crystal  theory  shortest C-C distance [Å]
Σ11 (113)[1-10] symmetric tilt grain boundary in diamond-cubic C  r²SCAN  1.51